Simulation summary

- POF₃* decomposition into PF₃* and O* on iridium (111) precovered with 2.9 PF₃ nm⁻², cell cross-section 1.03 nm^2: r2SCAN+rVV10//rev-vdW-DF2 (remark: the same calculation in rev-vdW-DF2 missed its lab check on clean surfaces' barriers; any barrier to entering the layer is left out) energy of the activated complex relative to the reactant in the gas phase -0.65 eV
- SiCl₂* → SiCl* + Cl* on Rh(111) already carrying 7.9 × 10¹⁴ CO/cm², cell cross-section 1.01 nm^2: RPBE//rev-vdW-DF2 (remark: any barrier to entering the layer is left out) energy of the activated complex relative to the reactant in the gas phase -0.89 eV
- reaction Cu(acac)2* → Cu(acac)* + acac* on Al-terminated θ-CuAl2(001) precovered with 15.9 Al per nm², 1.83 nm² cell, acac: acetylacetonate: RPBE//rev-vdW-DF2 (remark: the saddle is mainly another motion than the bond's breaking) energy of the activated complex relative to the reactant in the gas phase -2.55 eV
- the reaction MoO2Cl2* → MoOCl2* + O* on Si-terminated tetragonal MoSi2(112) precovered with 8.1 Cl per nm², 1.24 nm² cell: r2SCAN+rVV10//rev-vdW-DF2 (remark: the same calculation in rev-vdW-DF2 missed its lab check on clean surfaces' barriers; the layer has a lower arrangement that the search missed; the surface itself rearranges; the layer rearranges into a higher form than its reference, and a lower one may exist; may include a further rebuilding of the surface) energy of the activated complex relative to the reactant in the gas phase -1.27 eV, ΔETS relative to the clean surface (gas-phase reference for both) 1.80 eV